Calculated properties

PBEsol run on β-Si3N4(0001) with 6.0 NH2/nm² and 6.0 NH/nm², band of the antisymmetric Si-N stretch of N bonded to Hf and two Si (one mode per cell) at the reacting site after the step N-H* + N-HfCl3* → (N)2HfCl2* + HCl (earlier: HfCl4 binds at N-H and loses Cl as HCl), lateral cell size 1.5 nm² (remark: another conformer than in r2SCAN+rVV10; the product may have lower forms) finished: mean bond distance of the stretching bonds = 1.690 angstrom
optB88-vdW//rev-vdW-DF2 run on the reaction CH3CHCH2* → CH3CHCH* + H* on Rh(100) (remark: not checked against measurements) finished: surface reaction energy ΔE, each adsorbate in its own cell = -0.05 eV
HSE06-D3(BJ)//r²SCAN+rVV10 with a ωB97M-V cluster correction run on α-cristobalite SiO2(101) with 4.9 single silanols per nm², reaction Ga-O-H* + Zr(NMe2)4 → Ga-O-Zr(NMe2)3* + HNMe2 (next cycle's ligand exchange; following O-H* + GaMe3 → O-GaMe2* + CH4 and then O-GaMe2* + H2O → O-GaMe(OH)* + CH4 and then O-GaMe(OH)* + H2O → O-Ga(OH)2* + CH4; the grafted Ga is bonded to one O and one OH of the surface), 1.63 nm² cell (remark: not checked against measurements; other bonds change too; the starting surface has a lower form) finished: reaction energy after byproduct desorption, relative to the separated reactants = -1.41 eV, reaction energy ΔE from non-interacting reactants to adsorbed products, desorption not included = -3.26 eV, desorption energy E_des of the gaseous product = 1.85 eV
r2SCAN run on bixbyite In2O3 (Ia-3), Mg on In's site next to Sn on In's site, charge 0, on the In site with 6 O at 2.13 to 2.23 Å and the In site with 6 O at 2.18 Å (remark: such values missed their lab check) finished: initial-state O 1s core-level binding-energy shift relative to the perfect crystal, averaged over 2 atoms 1.4 Å from the defect center = -0.08 eV, initial-state chemical shift of the oxygen 1s binding energy for one atom 2.6 Å from the centre of the defect, referenced to the perfect lattice = 0.29 eV, initial-state chemical shift of the oxygen 1s binding energy for one atom 2.7 Å from the centre of the defect, referenced to the perfect lattice = -0.44 eV, oxygen 1s initial-state core-level shift (CLS) in binding energy with respect to the pristine crystal, for the one atom with the lower value among 2 inequivalent types 2.8 Å from the center of the defect = -0.41 eV, O 1s BE shift vs. defect-free bulk in the initial-state approximation (single atom 2.8 Å from the defect centre, higher-valued of 2 environments at this distance) = 0.29 eV, initial-state chemical shift of the oxygen 1s binding energy for one atom 3.1 Å from the centre of the defect, referenced to the perfect lattice = -0.43 eV